Calculated properties

DFT (PBE) predicts that cubic MgCdIn4S8 in F-43m has an electron effective mass of 0.13 m_e.
HSE06@PBE gives the (11-20) facet of trigonal Sn2GeSeTe2 in P3m1 (thickness t = 4.3 Å) a calculated band gap of 1.36 eV.
DFT-LDA gives Hf2ZrTi2N5 in Imm2 a volume of 10.5 Å³/atom.
DFT (PBEsol) predicts that the (001) facet of β-SbO2 (thickness t = 6.5 Å) has a work function of 6.30 eV.
MACE-MPA-0 (machine-learned potential) predicts that orthorhombic LiCaN in Pnma has a volume of 14.2 Å³/atom.
DFT (PBE) predicts that Ta in Im-3m has a lattice constant a of 3.320 Å. Measurements on Ta (Im-3m) find a = 3.31 Å (bcc).
DFT (PBEsol) gives rhombohedral InAlO3 in R3c a hole mass (harmonic mean over directions) of 2.686 m_e.
DFT (PBE) predicts that the (10-10) facet of hexagonal Hg2SSe in P63mc (thickness t = 3.8 Å) has a mean distance to the nearest neighbour of 2.537 Å, a distance between the film's outermost nuclei of 2.830 Å and a shortest distance between two atoms of 2.494 Å.